Simulation summary

compound	symmetry	system	theory	remark	formation energy E_f [eV]
Ga6PAs4Sb	Cm, No. 8	neutral Ga-site vacancy (V_Ga) (site 1 of 6), 36-atom cell, from the pure elements	PET-OMat-S (machine-learned potential)	-	2.3
intermetallic Ta2Pd	Fmmm, No. 69	neutral Ta-site vacancy (V_Ta), 27-atom cell, Ta-rich	r2SCAN+rVV10+SOC	doubtful: it includes the strain energy of another functional's geometry	3.0